DFT results

Formula & Space group & Method & Heat of formation [eV/atom] \\
\hline
Nb3VC2N2 & P3m1 & DFT (PBEsol) & -0.78 \\